Simulation summary

Within PBEsol ΔSCF on r²SCAN+rVV10 geometries, a surface Al atom (bonded to 3 O, and to F of the adsorbate; 2.8 Å below the adsorbate-free surface's top heavy atom) beside reacted XeF2 (split into Xe (with no bond to the surface) and 2 × F (on Al)) on F-terminated amorphous Al₂O₃ (7.2 F nm⁻²) (surface coverage 0.90 nm⁻²) (remark: its lab check passed, but had no case like this; one small patch, and a learned potential made the glass; the surface is metastable, as it has a lower form; its calibration, in a metal, may not carry over; other products may be lower) is found to have a core-level Al 2p3/2 binding energy (from the vacuum level of the adsorbate-free surface, calibrated to one measured line) of 81.91 eV.